First-principles data

r2SCAN predicts that PbLaZnNbO6 in R3 has a computed smallest valence-to-conduction band gap at the same k-point of 3.606 eV.
LDA predicts that ordered InSe0.5S0.5 in Cm has a computed smallest valence-to-conduction band gap at the same k-point of 1.354 eV.
HLE16 gives the hafnium ruthenium iodide HfRuI6 in P-31m (biaxially strained by +1.5% in the (0001) plane, cell otherwise fixed) a computed smallest valence-to-conduction band gap at the same k-point of 1.299 eV.
DD-r²SCANH predicts that TiSn3S8 in R-3m has a computed smallest valence-to-conduction band gap at the same k-point of 1.589 eV.
PBEsol gives ZnSiN2 in I-42d (+2% biaxial strain in the (110) plane) a computed smallest valence-to-conduction band gap at the same k-point of 3.176 eV.
GW (G0W0 from HSE06) gives the cesium rubidium tin oxide CsRbSn2O3 in R-3m (at p = 1.5 GPa) a computed smallest valence-to-conduction band gap at the same k-point of 2.252 eV.
HISS predicts that MgCd2S2Te in P3m1 (at p = 1.5 GPa) has a computed smallest valence-to-conduction band gap at the same k-point of 1.354 eV.
WC gives PbTa2O6 in P4/mmm (+2.25% uniaxial strain along [001]) a computed smallest valence-to-conduction band gap at the same k-point of 2.470 eV.
HSE06 predicts that K2InCl5 in C2 (on the lattice of K2InBr5) has a computed smallest valence-to-conduction band gap at the same k-point of 5.035 eV.
HISS gives the cesium chloride CsCl3 in R-3m (at the lattice parameters of CsBr3) a computed smallest valence-to-conduction band gap at the same k-point of 4.833 eV.
r2SCAN predicts that AgBS2 in I-42d (-3% biaxial strain parallel to (001)) has a computed smallest valence-to-conduction band gap at the same k-point of 2.554 eV.
HSE06 predicts that the magnesium aluminum telluride MgAl2Te4 in P-42m (at the lattice parameters of MgGa2Te4) has a computed smallest valence-to-conduction band gap at the same k-point of 2.340 eV.
QSGW gives the calcium zirconium hydride CaZrH6 in Fm-3m a computed smallest valence-to-conduction band gap at the same k-point of 6.497 eV.
LC-ωPBE predicts that Sr4Ga6O12Te in I-43m (at the lattice parameters of Sr4Al6O12Te) has a computed smallest valence-to-conduction band gap at the same k-point of 8.544 eV.
DD-PBE0 predicts that BaMgO2 in P4/nmm has a computed smallest valence-to-conduction band gap at the same k-point of 5.286 eV.
Measurements on unstrained WO3 (monoclinic, P21/c) find a band gap of 2.8 eV. HSE06 predicts that tungsten trioxide in P21/c ([001]–[010] shear strain: +3.6%) has a computed smallest valence-to-conduction band gap at the same k-point of 3.085 eV.